compound & symmetry & method & remark & result \\
\hline
LiMg2AlTeSe3 & R-3m & r²SCAN+rVV10 & - & V/N 23.2 Å3/atom \\
tetragonal Ag2HgGeTe4 & P-42m & r²SCAN+rVV10 & - & net magnetic moment μ 0.00 μB per atom \\
trigonal AgPdTeO6 & P-31c & r²SCAN & - & net magnetic moment μ 0.11 μB per atom \\
triclinic TcTe7S4O27F & P1 & r²SCAN+rVV10 & the magnetic order is undecided & largest atom-resolved magnetic moment 2.25 Bohr magnetons; μ_0M_s 0.08 T; energy of the lowest non-ferromagnetic order relative to the ferromagnetic state 0.0 meV per magnetic atom \\